Computed values

At the r2SCAN+rVV10 level, a vacuum-separated HfO2 (101) slab containing 8 cation planes and constructed from the non-centrosymmetric orthorhombic structure (space group Pca2_1) (polar axis ∥ c, biaxial strain ε = -3%, uncapped, P+ and P− faces as in the as-cut film) (remark: not checked against measurements; the film left that phase as it relaxed, and what it became depends on the search) shows an average nearest-neighbour bond length in cation plane 7 starting from the polarisation's positive face of 2.099 Å and an average nearest-neighbour bond length in cation plane 8 starting from the polarisation's positive face of 2.051 Å. According to rev-vdW-DF2, MoO2Br2 on tetragonal MoSi2(112) with Si termination (remark: some starts fell apart, so it may be short-lived) has a shortest Mo(adsorbate)–Mo(surface) bond length of 2.48 Å, a shortest Mo–Si bond length between adsorbate and surface of 2.71 Å, a shortest Br–Si bond length between adsorbate and surface of 2.89 Å, a shortest O–Si bond length between adsorbate and surface of 1.66 Å, a maximum Mo–Br bond distance in the adsorbate of 2.54 Å and a maximum Mo–O bond distance in the adsorbate of 1.97 Å. At the HSE06 on r2SCAN+rVV10 geometries level, wurtzite Al0.75Sc0.25N with B on 12.5% of the cation sites (stress-free, one quasi-random Al30Sc12B6N48 cell, uniform polarization reversal through the layered hexagonal structure) shows a theoretical band gap (at the transition state) of 2.9 eV. According to r2SCAN+rVV10, an adsorbed aluminum cluster of 2 atoms on clean GaN(10-10) (energetically preferred flat adsorption geometry) has a shortest intracluster Al–Al distance of 2.66 Å, a distance to the nearest surface N atom of 1.87 Å, a total Bader charge of the cluster of 2.01 e, a μ_spin(cluster), Hirshfeld of 0.0 μ_B and an adhesion energy relative to the free cluster frozen in its supported geometry (positive = bound) of 5.17 eV. According to r2SCAN+rVV10 on rescaled rev-vdW-DF2 geometries, Si-terminated C54-TiSi2(111) with one outermost-layer Si atom replaced by Nb (cell edges a₀ < b₀ < c₀, Nb sits off the site in the optimized structure) (remark: the same calculation in rev-vdW-DF2 missed its lab check on pure metals; the clean surface is partly reconstructed) has a substitutional energy of Nb at the Si site (μ_Nb and μ_Si from the pure solids) of 1.46 eV and an energy change on moving the impurity to this site from an equivalent site 4.4 Å below the surface of 0.01 eV. At the BEEF-vdW on rev-vdW-DF2 geometries level, an ordered monolayer of the thiol C12H23F3S (R-SH → RS* + ½ H2, R = 12,12,12-trifluorododecyl) on unmodified copper (100) (3.94 molecules/nm², 1 per cell) (remark: not checked against measurements) shows a work function of the bare surface of 4.73 eV. At the r2SCAN on r2SCAN+rVV10 geometries level, a surface Ru atom (bonded to H, 6 Al and 4 Ru, and to C of the adsorbate; 0.1 Å above the adsorbate-free surface's top heavy atom; one of 2 alike) beside reacted Ru(EtCp)2 (split into C14H17Ru (on Al and Ru) and H (on Ru)) on bare (110) face of RuAl (coverage 1.00 × 10¹⁴ cm⁻²) (remark: other products may be lower) shows a Ru Bader charge (ground state) of -1.44 e, a net Bader charge of the core-ionized ruthenium atom, core-hole charge included of -1.32 e and a max–min spread in initial-state Ru 3d5/2 chemical shifts among like atoms of 0.11 eV. According to scalar-relativistic CCSD(T), an isolated neutral Si–Sr atom pair (most stable electronic state found, E = 0 for the dissociated atoms) (remark: not checked against measurements) has an interaction energy ΔE_int at 0.6 Å of 614.3 eV, an interaction energy ΔE_int at 0.7 Å of 374.0 eV, an interaction energy ΔE_int at 0.8 Å of 245.0 eV, an interaction energy ΔE_int at 0.9 Å of 167.8 eV, an interaction energy ΔE_int at 1 Å of 115.9 eV and an interaction energy ΔE_int at 1.1 Å of 78.47 eV.